formula & symmetry & method & result \\
\hline
Ir$_{3}$S$_{8}$ & R$\bar{3}$ & r2SCAN meta-GGA & mean Bader basin volume (Ir) 15.3 Å³; mean Bader basin volume (S) 17.2 Å³ \\
Ti6IrSn & Pm-3 & r2SCAN meta-GGA & energy of formation -0.44 eV per atom \\
Y3Cu5 & Cmcm & r2SCAN meta-GGA & colour CIELAB (L*) 83; colour CIELAB (a*) 2; colour CIELAB (b*) 16; colour CIELAB (C*) 16 \\
Ga$_{2}$Cu$_{2}$Ni$_{5}$ & C2/m & r2SCAN meta-GGA & resistivity times mean free path along worst axis 13.2 ×10⁻¹⁶ Ω m² \\
Mg$_{2}$PO$_{4}$Cl & Pna2$_{1}$ & r2SCAN meta-GGA & gap slope with pressure 85.8 meV/GPa; theoretical gap slope with log volume -7.01 eV; theoretical least direct gap slope with log volume -7.03 eV; hydrostatic bulk modulus 81.7 GPa \\
La2SnBi5 & Cmmm & r2SCAN+rVV10 & theoretical band gap with spin-orbit coupling 0.00 eV \\
GaCr$_{2}$V & Ama2 & r2SCAN meta-GGA & electrons per atom (filled shells, V 3d) 3.9; band centre from the Fermi level (filled shells, V 3d) -1.80 eV; electrons per atom (filled shells, Cr 3d) 5.1; band centre from the Fermi level (filled shells, Cr 3d) -2.21 eV; electrons per atom (filled shells, Ga 4s) 1.2; band centre from the Fermi level (filled shells, Ga 4s) -7.46 eV \\
Tl3CeU2Se6 & C2/m & r2SCAN+rVV10 & sizes of spin moments (with spin-orbit coupling, Ce) 1.04 μB; sizes of spin moments (with spin-orbit coupling, U) 2.46 μB \\